We ran r²SCAN on GdCsF₄ [Cmcm] and found that its bulk modulus is 27 GPa.
When PrLi₂BO₄ [I4̄2m] is calculated with HSE06 (remark: 4f levels left out), the theoretical least direct gap is 5.93 eV.
When the (001) MoCd₈Hg₂CuTe₈Se₄ surface [Cm] is calculated with r2SCAN+rVV10, the surface energy is 0.4 J/m2.
We ran r²SCAN on the (0001) ScAg₂S₂Cl surface [P3̄m1] (remark: may be polar) and found that its surface energy is 1.2 J/m2.